DFT results

Calculations on wz-GaN:Mg,Zr with 8.33% Mg and 8.33% Zr as percentages of all cation sites (stress-free, Ga40Mg4Zr4N48 SQS supercell, one configuration) with r2SCAN+rVV10 yield a mean Bader charge of Ga of 1.65 e, a mean Bader charge of Mg of 1.70 e, a mean Bader charge of Zr of 2.30 e and a mean Bader charge of N of -1.71 e.
Calculations on the P-doped Σ3 (111)[1-10] coherent twin grain boundary of fcc Ir (on Ir sites, solute coverage 3.12 atoms/nm²) with r2SCAN + Landauer transport (remark: this method missed its lab check on pure metals' clean boundaries; may not be converged) yield a specific resistance added to the clean boundary's of 0.302 fΩ m², a specific resistance of 0.400 fΩ m², a mean electron reflection probability of 43.0 % and a Landauer conductance per area of 1.074 ×10¹⁵ S/m².
With PBE0-D3(BJ)//ωB97X-D3(BJ), we obtain for Ru⁻ formation via the gas-phase ion-pair process Ru(C6H6) + e → Ru⁻ + C6H6⁺ + e (remark: not checked against measurements; an atom's spin-orbit lowering may be too small) a thermochemical threshold energy at 0 K of 10.05 eV.
Calculations on a V_O + NH complex near the a-SiO2/a-InGaZnO4 interface (distance from interface 1 into the amorphous InGaZnO4: 6.4 Å) with HISS (remark: one site in one model; the passivant doesn't stay bonded at the defect; includes a wider rearrangement of the stack; an unsure charge correction; the same calculation in HSE06 missed its lab check) yield a transition level above valence band of amorphous InGaZnO4 (+4/+3) of 1.51 eV and a transition level above valence band of amorphous InGaZnO4 (+3/0) of 2.33 eV.
With PBE0-D3(BJ)//ωB97X-D3(BJ), we obtain for the dissociation of gaseous InCl(OH) into InCl and OH (remark: not checked against measurements) a bond dissociation energy at 0 K of 1.60 eV.
Calculations on the point defect Bi_{Pb} in tetragonal PbTiO3 with r2SCAN with HSE06 band edges + a polaron self-interaction correction (remark: spin-orbit coupling matters here, and is left out; the host's gap is unsure; this method missed its lab check) yield a transition level above valence band (+1/0) of 2.96 eV and a transition level below conduction band (+1/0) of 0.10 eV.
With DFT (PBEsol), we obtain for an isolated Mo atom on Rh(111) precovered with 1/4 monolayer of Cl (remark: not checked against measurements; the adatom is metastable, as it's lower once it enters or rearranges the surface; it may sink or react before it hops; it has partly or wholly broken a bond of the surface; the added element's arrangement is assumed) a hopping diffusion barrier in the easiest direction of 0.646 eV.
Calculations on the complex of AlH(CH3)2 with atomic hydrogen that precedes the gas-phase abstraction yielding Al(CH3)2 and H2 (total electron spin 1/2) with ωB97X-D3(BJ) yield an entropy at 298 K and 1 bar relative to the separated reactants of -108.5 J/(mol K), a Al-H distance (additional bond between the two reactants) of 1.71 Å, a Al-H Mayer bond order (additional bond between the two reactants) of 0.62, a total Hirshfeld charge on the first reactant's atoms of 0.04 e and a net spin population on the first reactant's atoms of 0.69.